Computed values

When C on O's site with added H near the interface of amorphous Al2O3 on bixbyite In2O3(001) (0.4 Å into the amorphous Al2O3 from interface 1) is calculated with HISS (remark: one site in one model; one charge is only metastable; includes a wider rearrangement of the stack; the same calculation in HSE06 missed its lab check), the +3/+2 thermodynamic transition level with respect to the VBM of bixbyite In2O3 is 3.57 eV.